Calculated properties

[HSE06 hybrid DFT] GeSi₅ (C222): computed lowest direct band-gap energy E_dir = 1.184 eV, harmonic mean of the directional hole effective masses = 0.208 m₀